{"formula": "Sc4Pd3PtBi4", "sg": "P-43m", "xc": "GGA-PBEsol", "min. optical phonon freq. at Γ (imag. as negative) [cm^-1]": 71.01}